ordered Mg₀.₅Cd₀.₅SnO₃ [R3], -2% biaxial strain in the (0001) plane | DFT-PBE | unit cell dimension a: 5.346 Å | unit-cell parameter c: 14.90 Å | volumetric mass density: 6.352 g cm⁻³ | average nearest-neighbor distance: 2.074 Å | min. Sn–1NN distance: 2.049 Å | longest center-to-vertex distance in the Sn coordination polyhedron: 2.138 Å
In₄Ga₃Sb₇ [R3m], R3m order with 29% unlike pairs | DFT-PBEsol | unit cell dimension a: 4.492 Å | unit-cell parameter c: 77.03 Å | volumetric mass density: 5.629 g cm⁻³ | average nearest-neighbor distance: 2.719 Å
TaNb2P3 [Cm], -4.5% uniaxial strain along [010] | DFT-PBEsol | unit cell dimension a: 11.94 Å | unit cell dimension b: 3.167 Å | unit-cell parameter c: 10.11 Å | volumetric mass density: 8.325 g cm⁻³ | average nearest-neighbor distance: 2.499 Å | min. Nb–1NN distance: 2.494 Å
ordered Sn₀.₅Ge₀.₅ [P3m1] | DFT-PBEsol | unit cell dimension a: 4.309 Å | unit-cell parameter c: 14.22 Å | volumetric mass density: 5.560 g cm⁻³ | average nearest-neighbor distance: 2.609 Å | min. Ge–1NN distance: 2.496 Å | longest center-to-vertex distance in the Ge coordination polyhedron: 2.642 Å